formula	space group	case	theory	remark	result
Br2 Sn1	C2/m	in the unit cell of SnCl₂	rVV10	without LO-TO splitting	highest zone-center phonon frequency 168 cm⁻¹
Y2Ni2Te	P-6m2	+2% biaxial strain in the (0001) plane, other dimensions held	HSE06	-	computed band gap 0.00 eV